MACE-MPA-0 (machine-learned potential) gives the (0001) surface of Li5Sn2 in R-3m (13.2 Å film) a surface energy γ of 0.65 J m⁻².
LDA gives the L10 CuNi(101) surface in P4/mmm, #123 (d_slab = 12.0 Å) (remark: doubtful) an electronic DOS in a window of about ±0.2 eV centered on the Fermi energy of 1.213 states/eV per atom.